DFT results

formula; space group; method; computed band gap [eV]
BaCdOSe; P63mc, No. 186; PBEsol; 1.57